First-principles data

## Ni2Zr2Ge3 (Cmcm, No. 63), (110) facet, 7.6 Å film
N12 results
remark: doubtful: it includes the strain energy of another functional's geometry
surface energy: 2.07 J m-2

## alpha-Ga2O3 (R-3c)
HSE06 results
calculated maximum bandgap in the neighbourhood of the Fermi energy: 4.640 eV
calculated energy separation between the highest filled and lowest empty states: 4.640 eV
lab value: band gap = 5.1 eV (α, corundum)